With r2SCAN meta-GGA, we obtain for the (001) surface of CdO in Fm-3m (21.2 Å film) (remark: doubtful: two programs disagree under PBEsol) a share of 589 nm light that the free film absorbs of 5.999 %.